Ca3SnI2 in No. 71 by r²SCAN+rVV10 => formation energy per atom -1.25 eV/atom
CeVI6 in No. 162 by r²SCAN+U+rVV10 => formation energy per atom -1.07 eV/atom
LaTiSe3 in No. 62 by r2SCAN meta-GGA => formation energy per atom -1.84 eV/atom
Ba2MgAu in No. 123 by r2SCAN meta-GGA => formation energy per atom -0.39 eV/atom
RbSb2 in No. 12 by r²SCAN+rVV10 => formation energy per atom -0.40 eV/atom
Sc(ClO4)2(OH)·H2O in No. 14 by r²SCAN+rVV10 => formation energy per atom -0.91 eV/atom
NbZn13 in No. 12 by r2SCAN meta-GGA => formation energy per atom 0.00 eV/atom
alpha-NaFeO2 by r²SCAN+U => formation energy per atom -1.80 eV/atom [lab value: formation enthalpy -698 kJ/mol (trigonal, 298 K)]
CuNiMnTe3 in No. 11 by r²SCAN+rVV10 => formation energy per atom -0.27 eV/atom
Ag14ZnAl in No. 38 by r2SCAN meta-GGA => formation energy per atom -0.01 eV/atom
BaCoRuO6 in No. 149 by r²SCAN+U => formation energy per atom -1.57 eV/atom
NbCrPt6 in No. 123 by r2SCAN meta-GGA => formation energy per atom -0.54 eV/atom
Mg3TeO6 in No. 146 by r2SCAN meta-GGA => formation energy per atom -2.33 eV/atom
Ba2MnPt4Sn3 in No. 115 by r2SCAN meta-GGA => formation energy per atom -0.80 eV/atom
Ti3Ni2Si4 in No. 12 by r2SCAN meta-GGA => formation energy per atom -0.71 eV/atom
VFeAs2 in No. 26 by r2SCAN meta-GGA => formation energy per atom -0.34 eV/atom